Computed values

- Pd3Tl2BiS [#160]: r2SCAN meta-GGA formation energy from the elements -0.27 eV atom⁻¹
- antifluorite Li2Po: DFT (PBE) formation energy from the elements -0.86 eV atom⁻¹
- CsAu4Sn2 [Cmme]: r2SCAN meta-GGA formation energy from the elements -0.16 eV atom⁻¹
- La2Be2O5 [#46]: r2SCAN meta-GGA formation energy from the elements -3.21 eV atom⁻¹
- Ba3CaSe4 [P3m1]: r2SCAN meta-GGA formation energy from the elements -2.28 eV atom⁻¹
- Rb3YF6 [P21/c]: r2SCAN meta-GGA formation energy from the elements -3.56 eV atom⁻¹
- double perovskite La2FeIrO6: r2SCAN+U formation energy from the elements -2.59 eV atom⁻¹
- Na2AgSb [#216]: r2SCAN meta-GGA formation energy from the elements -0.39 eV atom⁻¹
- KSrFeH7 [P-4], no spin: r2SCAN meta-GGA formation energy from the elements -0.32 eV atom⁻¹
- KNa2TlBr4 [#74]: r2SCAN+rVV10 formation energy from the elements -1.59 eV atom⁻¹
- TlCdCrF5 [#47]: r2SCAN+U formation energy from the elements -2.36 eV atom⁻¹
- Gd3BiO4I4 [#38]: r2SCAN+rVV10 formation energy from the elements -2.52 eV atom⁻¹
- K3LuBr6 [C2/c]: r2SCAN+rVV10 formation energy from the elements -2.03 eV atom⁻¹
- Hf12Zr3N2 [#2]: r2SCAN meta-GGA formation energy from the elements -0.48 eV atom⁻¹
- MnPS4 [#82]: r2SCAN meta-GGA formation energy from the elements -0.46 eV atom⁻¹
- BiHgScS4 [C2/m]: r2SCAN meta-GGA formation energy from the elements -0.99 eV atom⁻¹
- La2Fe13Si4 [#12]: DFT (PBE) formation energy from the elements -0.24 eV atom⁻¹
- RaPdF4 [#36]: r2SCAN meta-GGA formation energy from the elements -2.77 eV atom⁻¹
- LiZnGaSe3 [#8]: r2SCAN meta-GGA formation energy from the elements -0.97 eV atom⁻¹
- ThPt2Si [#62]: r2SCAN meta-GGA formation energy from the elements -1.15 eV atom⁻¹
- Cs4Fe2O3Te2 [#164]: HSE06 hybrid DFT formation energy from the elements -1.40 eV atom⁻¹
- Ti3NiB2 [#38]: DFT (PBE) formation energy from the elements -0.66 eV atom⁻¹
- BiZnPd2O6 [#66]: r2SCAN+rVV10 formation energy from the elements -0.95 eV atom⁻¹
- SrCo3O5 [#63]: r2SCAN meta-GGA formation energy from the elements -1.59 eV atom⁻¹
- Tl3VSe4 [I-43m]: r2SCAN+rVV10 formation energy from the elements -0.63 eV atom⁻¹
- Ra2CdBi2 [#72]: r2SCAN+rVV10 formation energy from the elements -0.86 eV atom⁻¹
- V2O3 [C2/m]: r2SCAN meta-GGA formation energy from the elements -2.48 eV atom⁻¹; vs lab value: V2O3 (R-3c): formation enthalpy -290 kcal/mol (298 K)
- Ti2NbZnAl6 [#65], non-spin-polarized: r2SCAN meta-GGA formation energy from the elements -0.41 eV atom⁻¹
- Sc6NpO12 [#148]: DFT (PBEsol) formation energy from the elements -3.46 eV atom⁻¹
- KCoFeSe2 [I-4m2]: r2SCAN meta-GGA formation energy from the elements -0.65 eV atom⁻¹
- K2BiAuO4 [#2]: r2SCAN meta-GGA formation energy from the elements -1.19 eV atom⁻¹
- ThS [Fm-3m]: DFT (PBE) formation energy from the elements -1.86 eV atom⁻¹; vs lab value: formation enthalpy -94.5 kcal/mol (single crystal, 298 K)